Calculated properties

When Ga7P3Bi3Sb (R3m) is calculated with SevenNet-l3i5 (machine-learned potential), the C44 is 19.20 GPa, the Hill-averaged Poisson ratio is 0.326, the polycrystalline P-wave velocity is 3.552 km s⁻¹, the shear sound speed (polycrystalline) is 1.804 km s⁻¹ and the Debye temperature (elastic) is 201.6 K. We ran PET-MAD-S 1.6 (machine-learned potential) on CaLa₂SnN (calcium lanthanum tin nitride) (P4/mmm, no. 123) and found that its C44 is 53.53 GPa, its Hill-averaged Poisson ratio is 0.243, its polycrystalline P-wave velocity is 4.772 km s⁻¹, its shear sound speed (polycrystalline) is 2.780 km s⁻¹ and its Debye temperature (elastic) is 311.9 K.